DFT results

Within r2SCAN + Landauer transport, the asymmetric 52.2° grain boundary (3 -4 0)/(2 -11 10) (Σ75) in bcc Mo (remark: this method missed its lab check) is found to have a resistance-area product of 0.945 fΩ m², a mean electron reflection probability for incidence from the (3 -4 0) grain of 53.0 %, a mean electron reflection probability for incidence from the (2 -11 10) grain of 52.3 % and a G/A (Landauer) of 0.5574 ×10¹⁵ S/m². Within r2SCAN meta-GGA, an O atom (bonded to 3 In; to 2 In and 1 Zn without the defect; 2.03 Å from the defect) at an O vacancy (charge +2; the missing O was bonded to 3 In; nearest metals In at 2.1 Å, In at 2.2 Å, In at 2.2 Å, Zn at 3.0 Å and In at 3.2 Å) in amorphous InGaZnO4 (remark: such values missed their lab check; a learned potential made the glass) is found to have a ¹⁷O quadrupolar coupling constant C_Q of 5.97 MHz and a quadrupolar asymmetry of 0.26. TaIrSi (Pnma) (r2SCAN structure, axes b < a < c) was studied in LAK + Boltzmann transport with a constant mean free path (remark: the same calculation in r2SCAN missed its lab check; a component's sign depends on the scattering that is assumed), where its 295 K ordinary Hall coeff. (low field, B along a, − for electrons, + for holes) equals -1.96 ×10⁻¹⁰ m³/C, its ordinary Hall effect (OHE) coefficient in a weak b-axis magnetic field at 295 K (negative for electrons) equals 3.65 ×10⁻¹⁰ m³/C, its low-field ordinary Hall coefficient R_H at 295 K for B ∥ c equals -11.6 ×10⁻¹⁰ m³/C and its ordinary R_H at 295 K (low-field limit, directional average, negative if electron-like) equals -3.29 ×10⁻¹⁰ m³/C. Within r2SCAN+rVV10, one He atom in CH2-bridged OSG (SiCOH) with CH2 at 25% of the bridging sites (modeled as Si32C16O48H32) (guest in the most stable position of one cell, its centre 2.93 Å from the nearest atom of the empty glass, nearest guest–host pair He–H at 2.93 Å) (remark: not checked against measurements; the glass is a bond-switching model) is found to have an E_sol (vs. free gas, < 0 if bound) of -0.04 eV and a zero-point energy correction to the solution energy of 0.01 eV. The Au_Si-F_i associate in diamond cubic silicon (charge -1, spin 1/2, about Cs symmetry, nucleus: Au with 3 Si at 2.34 to 2.43 Å and 1 F at 2.47 Å, part of the defect, 2.43 Å from the atom with the most spin) was studied in HSE06 hybrid DFT (remark: transition-metal guests' couplings missed their lab check; sensitive to the k-mesh; the orbital term is left out, and may be large), where its A_iso(¹⁹⁷Au) equals -46.4 MHz and its gold-197 anisotropic hf parameter b (A∥ = a + 2b) equals 18.4 MHz. The initial uptake of bis(cyclopentadienyl)cobalt with no inhibitor on bare Ru(0001) versus methylated amorphous SiO2 (a model of SiOCH), with 2.8 Si-CH3 and 1.4 OH per nm² (precursor at 10 Pa) was studied in transition-state theory on optB88-vdW//r2SCAN+rVV10 (no better than guessing on published processes) (remark: r2SCAN+rVV10 missed its lab check on sticking probabilities; first steps on ideal surfaces, not a film's selectivity; one patch of a glass that a learned potential made; the slab may have a lower form; this approach missed its lab check on selectivity; uptake on Ru(0001) may be too high), where its log10 uptake rate on Ru(0001) minus log10 uptake rate on SiOCH at 150 °C equals 11.9, its log10 uptake rate on Ru(0001) minus log10 uptake rate on SiOCH at 250 °C equals 9.6 and its log10 uptake rate on Ru(0001) minus log10 uptake rate on SiOCH at 350 °C equals 8.0. Within r2SCAN+rVV10, the ligand transfer O* + CCl4 → O-CCl3* + Cl*, which hands Cl to a top Sn atom (originally bonded to 5 O) on pristine rutile SnO2(110) (1.29 nm² surface cell) (remark: not checked against measurements; other bonds change too; sensitive to the slab's thickness; the saddle covers only part of the step; the saddle may be that of another motion) is found to have a reverse barrier of 3.17 eV. HfCl4 adsorbed on a full inhibitor layer of CF3COOH (bound by CF3COOH + OH* → C2O2F3* + H2O; 3.4 per nm²) on amorphous SiO2 surface bearing 4.1 OH groups per nm² (surface cell area 1.45 nm², p = 10 Pa) was studied in transition-state theory on ωB97M-V//r2SCAN+rVV10 (remark: not checked against measurements; one patch of a glass that a learned potential made; the slab has a lower form; with estimated vibrations), where its common logarithm of the fraction of sites occupied by the intact molecule at equilibrium at 250 °C, disregarding reactions equals -6.5. Within RPBE//rev-vdW-DF2, the reaction SiOC(CH3)(CHC(CH3)(O))* → acac* + Si* on Si-terminated NiSi2(111) (acac: acetylacetonate) is found to have a forward barrier E_a,fwd, referenced to the adsorbed reactant of 0.83 eV. the gas-phase reaction IrO2 → IrO + O was studied in optB88-vdW//PBE0-D3(BJ) (remark: not checked against measurements; spin-orbit coupling is treated only roughly), where its Δ_rH(298 K) equals 601.7 kJ mol⁻¹. Within DD-RSH-CAM, the W_Ga defect in α-gallium(III) oxide (remark: spin-orbit coupling matters here, and is left out; less sure for a partly filled d or f shell; the host's gap may be too wide) is found to have a (3+/2+) level relative to the valence band maximum of 3.49 eV, a (3+/2+) level's depth below the conduction band minimum of 2.41 eV, a (2+/+) level relative to the valence band maximum of 4.10 eV, a (2+/+) level's depth below the conduction band minimum of 1.81 eV, a (+/0) level relative to the valence band maximum of 4.92 eV and a (+/0) level's depth below the conduction band minimum of 0.98 eV. A surface Ru atom (bonded to 9 Ru; level with the surface's top heavy atom; one of 16 alike) of pristine ruthenium (0001) substrate was studied in RPBE ΔSCF on r2SCAN+rVV10 geometries, where its Ru 3d5/2 core-level binding energy (CLBE, Fermi-level reference, aligned to one measured peak) equals 279.65 eV and its Ru 3d5/2 chemical shift referenced to the substrate's own Ru 3d5/2 line equals -0.35 eV. WF6 + CH3CH(CH3)OH → W(CH3CH(CH3)O)F5 + HF (protonolysis, gas phase) was studied in ωB97M-V//ωB97X-D3(BJ), where its ratio of the Eckart tunneling-corrected to the uncorrected rate constant for the highest TS at 100 °C equals 1.1, its ratio of the Eckart tunneling-corrected to the uncorrected rate constant for the highest TS at 200 °C equals 1.1, its ratio of the Eckart tunneling-corrected to the uncorrected rate constant for the highest TS at 300 °C equals 1 and its ratio of the Eckart tunneling-corrected to the uncorrected rate constant for the highest TS at 400 °C equals 1. Ga on W's site at the top of the slip by 1/2[11-1] on (112) in tungsten (Im-3m, No. 229) was studied in PBEsol on r2SCAN geometries (remark: not checked against measurements), where its E_seg at the site nearest the fault plane, negative for binding equals -0.947 eV. The In_Hf defect in ordered Hf0.5Zr0.5O2 (Cmmm, No. 65) was studied in r2SCAN meta-GGA, where its nearest-neighbour distance d_NN of In (neighbour: O), charge 0 equals 2.13 Å, its off-centre displacement of the In atom at charge 0 equals 0.08 Å, its nearest-neighbour distance d_NN of In (neighbour: O), charge -1 equals 2.13 Å and its off-centre displacement of the In atom at charge -1 equals 0.00 Å. an isolated pair of neutral Mo and Lu atoms (lowest electronic state found, spin-unrestricted) was studied in scalar-relativistic r2SCAN, where its ⟨S²⟩(R = 0.8 Å) equals 0.75, its ⟨S²⟩(R = 0.9 Å) equals 0.75, its ⟨S²⟩(R = 1 Å) equals 0.75, its ⟨S²⟩(R = 1.1 Å) equals 0.75, its ⟨S²⟩(R = 1.2 Å) equals 0.76 and its ⟨S²⟩(R = 1.3 Å) equals 0.75.